Calculations on Pb₅SSe₃Te (I4mm, #107) with DFT (PBEsol) (remark: doubtful: the gap is so narrow that the bands may be inverted) yield a mean electron effective mass of 0.53 m_e.
Calculations on Ag₃RuY₄ (P4/mmm, #123) with r2SCAN meta-GGA yield a density of states within about 0.2 eV of the Fermi level of 0.690 states/eV per atom.
With r2SCAN meta-GGA, we obtain for zinc-blende AlN (+3.38% [110]/[001] shear strain) an energy relative to the unstrained cell of 7.308 meV/atom and a shear stress of 6.710 GPa.
With WC, we obtain for PtV (P4/mmm, #123) a density of states within about 0.2 eV of the Fermi level of 0.703 states/eV per atom and a mean Fermi velocity of 4.492 10⁵ m/s.
Calculations on Mo2Cr3Fe (R-3m) (+1.5% uniaxial strain along [11-20]) with OFR2 yield a volume of 12.4 Å³/atom.
With optB88-vdW, we obtain for CSi₁₁ (P3m1, #156) a formation energy of 0.17 eV/atom.
With MACE-MPA-0 (machine-learned potential), we obtain for Mg₃S₂Se₂Te₂Zn₃ (C2, #5) a shear modulus (Hill average) of 19.27 GPa, a Young's modulus (Hill average) of 50.91 GPa, a highest zone-centre vibration of the computed cell of 299.9 cm⁻¹, an energy of mixing from Mg3SSeTe and Zn3SSeTe in the Imm2 structure of -12.70 meV/atom, a Poisson's ratio (Hill average) of 0.321 and a longitudinal speed of sound in a polycrystal of 4.310 km/s.
Calculations on Se₄Sn₂Te₂Ti (C2/m, #12) with rVV10 (remark: doubtful: it relaxed to a cell whose proportions differ from the given one's by over 8%) yield a bulk modulus of 25 GPa.
Calculations on AsBiCs₂LiNa₃ (Pm, #6) with DFT-LDA yield a lowest optical phonon at the zone centre (negative if imaginary) of 30.06 cm⁻¹.
With DFT-LDA, we obtain for KNa2Au3SbAs (R3m) a calculated band gap of 0.00 eV.
Calculations on SeSnSr₂Te₃ (Ama2, #40) with N12 yield a mean electron effective mass of 0.40 m_e.
With HSE06 hybrid DFT, we obtain for COY (C2/m, #12) a density of 4.582 g/cm³, a mean distance to the nearest neighbour of 1.906 Å, a lattice constant a of 6.647 Å, a lattice constant b of 3.680 Å, a lattice constant c of 6.977 Å and a β of the conventional cell of 96.68 °.
With DFT (PBEsol), we obtain for HfPtS₈Sn₂ (C2/m, #12) a lowest optical phonon at the zone centre (negative if imaginary) of -67.81 cm⁻¹.
With r2SCAN meta-GGA, we obtain for CoFeScZr (P4mm, #99) a density of states within about 0.4 eV of the Fermi level of 0.431 states/eV per atom and a highest zone-centre vibration of the computed cell of 309.9 cm⁻¹.
With r2SCAN meta-GGA, we obtain for AuC₂SiTi₄ (P6̄m2, #187) a volume of 13.4 Å³/atom.
With HSE06 hybrid DFT, we obtain for Ag₂O₄SiZn (Pc, #7) (+3% isotropic strain within the (001) plane) a calculated smallest direct gap of 2.200 eV, an energy relative to the unstrained cell of 8.446 meV/atom and a mean in-plane stress, positive in tension of 3.458 GPa.